When TiSiO$_{4}$ (space group P$\bar{6}$m2, No. 187) (+1% uniaxial strain along [11-20]) is calculated with GW (G₀W₀@PBEsol), the calculated electronic band gap is 6.88 eV.

We ran GW (G₀W₀@PBE) on B2 CsBr and found that its calculated electronic band gap is 6.50 eV. In the lab, CsBr (Pm-3m) shows a band gap of 7.3 eV (CsCl type, mostly low-temperature values).

When AlNO$_{4}$ (space group P3$_{1}$21, No. 152) (+1.5% shear strain between [0001] and [1-100]) is calculated with revPBE, the calculated electronic band gap is 5.67 eV.

When RuZrPb$_{2}$O$_{6}$ (space group I4/m, No. 87) is calculated with DFT-PBE, the calculated electronic band gap is 0.00 eV.

When ordered WS$_{0.5}$Se$_{1.5}$ (space group P3m1, No. 156) is calculated with DFT (LDA), the calculated electronic band gap is 0.76 eV.

When chalcopyrite CuGaTe2 (space group I-42d) (-0.8% biaxial strain in the (001) plane) is calculated with PBE0, the calculated electronic band gap is 1.76 eV. Measurements on unstrained CuGaTe2 (chalcopyrite, I-42d) find a band gap of 1.2 eV (300 K).

When CdPbPCl (space group P3m1) is calculated with DFT (LDA), the calculated electronic band gap is 0.00 eV.

When ordered MoS$_{1.5}$Se$_{0.25}$Te$_{0.25}$ (space group Pm, No. 6) (+2.25% shear strain between [010] and [001]) is calculated with DFT (LDA), the calculated electronic band gap is 0.45 eV.

When WTaN$_{2}$ (space group Cm, No. 8) is calculated with DFT-PBEsol, the calculated electronic band gap is 0.00 eV.

When Cu4AlSi (space group P-6m2) (on the lattice of Ni4AlSi) is calculated with DFT (LDA), the calculated electronic band gap is 0.00 eV.

When Pd3P (space group Pnma) is calculated with revTPSS, the calculated electronic band gap is 0.00 eV. In the lab, it shows a band gap of 0 eV (Fe3C type, oP16, a metal, no gap).

When InGaAl2P4 (space group Cm) (-3% biaxial strain in the (001) plane) is calculated with SCAN, the calculated electronic band gap is 1.40 eV.